{"compound": "oxygen interstitial close to the SiO2/Si3N4 interface", "system": "3.0 Å deep in the amorphous SiO2 measured from interface #1, number of Si bonds 2 for charge 0 e and 2 for charge -2 e", "method": "HISS", "remark": "one site in one model; a metastable level in HSE06; not converged with the cell's size; its depth differs with its charge; the same calculation in HSE06 missed its lab check", "trap energy E_T − E_V for the -1/-2 transition, with respect to the a-Si3N4 valence band [eV]": 2.30}